Simulation summary

Q: What does at 0 K, r²SCAN+rVV10 give for Ba₆Ti₅GeO₁₈ (space group Amm2)?
A: The largest linear electro-optic coefficient at constant strain is 43.20 pm/V, the clamped (n³r)_max is 531.6 pm/V and the largest clamped electro-optic figure of merit n³r/ε with ε along the field is 7.35 pm/V.

Task: estimate the at 0 K, r²SCAN result for LiZnP (space group P63mc).
Answer: largest linear electro-optic coefficient at constant strain 3.80 pm/V, max. n³r^S 113.5 pm/V and clamped n³r/ε in the optimal direction (ε parallel to the applied field) 4.89 pm/V